Computed values

formula  space group  functional  computed Eg,dir − Eg (G0W0, no excitonic effects) [eV]
GaN₁₁P₆  #8  G₀W₀@r²SCAN  0.01
Au₃Mg₂O₆Sb  #12  G₀W₀@r²SCAN  0.21